Simulation summary

Formula & Space group & System & Method & Remark & Result \\
\hline
CaZr5N6 & - & (010) film, about 15 Å thick ({110} on the underlying cubic axes), with O for the outermost N & PBEsol & - & D(E) averaged from about 0.2 eV below to about 0.2 eV above EF 0.434 states/eV per atom \\
Ba₃IrO₆ (010) surface & C2/m & 6.0 Å film & r2SCAN & not the ground state & surface formation energy 0.65 J/m2 \\